Simulation summary

* MgRh2Zn in Fm-3m: HSEsol DOS near EF (about ±0.2 eV) 0.393 states/eV per atom, Fermi velocity averaged over the Fermi surface 8.904 10⁵ m/s